DFT results

| Crystal | Symmetry | System | Functional | Remark | Result |
|---|---|---|---|---|---|
| AlOs | Pm-3m | Cd atom occupying an Al lattice site (CdAl), Δμi ≤ 0 and vacancy E_f ≥ 0 as the only bounds on the rich limits, no limits from other compounds | optB86b-vdW on r²SCAN geometries | not checked against measurements | Cd impurity formation energy in the Os-rich limit, referenced to bulk Cd 2.51 eV; Cd impurity formation energy in the Al-rich limit, referenced to bulk Cd 3.25 eV |
| NbC | Fm-3m | Sb interstitial defect (Sb_i) | optB86b-vdW on r²SCAN geometries | not checked against measurements; it pushes an atom of C off its site | dissolution energy of Sb, referenced to bulk Sb 11.21 eV |
| ZrSi2 | Cmcm | Fe on Si's site, the lowest of the inequivalent sites, rich limits set by the pure elements or spontaneous vacancies, ignoring other compounds | RPBE on r²SCAN geometries | not checked against measurements | Fe impurity formation energy in the Zr-rich limit, referenced to bulk Fe 0.08 eV; Fe impurity formation energy in the Si-rich limit, referenced to bulk Fe 0.91 eV |
| an extra Ca atom in amorphous HfO2 | - | charge +2, Fermi level at mid-gap, mean over cells' lowest sites | HSE06 on r²SCAN geometries | not checked against measurements; a learned potential made the glass | solution energy referenced to the isolated Ca atom -5.86 eV |
| TiSi2 | Fddd | Ar trapped at a vacancy of Si, Ar next to 5 Ti and 9 Si, including the vacancy's formation, Ar taken from Ar gas, removed Si referred to the pure element | RPBE on rescaled r²SCAN geometries | not checked against measurements | solution energy without ZPE correction 6.67 eV; heat of solution with the ZPE correction calculated in r2SCAN 6.71 eV |
| WN | Pm-3m | Ga atom occupying a N lattice site (GaN), Δμi ≤ 0 and vacancy E_f ≥ 0 as the only bounds on the rich limits, no limits from other compounds | optB86b-vdW on r²SCAN geometries | not checked against measurements | Ga impurity formation energy in the W-rich limit, referenced to bulk Ga 2.64 eV; Ga impurity formation energy in the N-rich limit, referenced to bulk Ga 3.72 eV |
| WSi2 | I4/mmm | Ca on Si's site, rich limits set by the pure elements or spontaneous vacancies, ignoring other compounds | r²SCAN | not checked against measurements; may not be converged with the cell's size | Ca impurity formation energy in the W-rich limit, referenced to bulk Ca 3.43 eV; Ca impurity formation energy in the Si-rich limit, referenced to bulk Ca 3.89 eV |
| AlIr | Pm-3m | Cr atom occupying an Al lattice site (CrAl) | PBEsol on r²SCAN geometries | not checked against measurements | dissolution energy of Cr with elemental bulk Cr and Al as reference states 1.96 eV |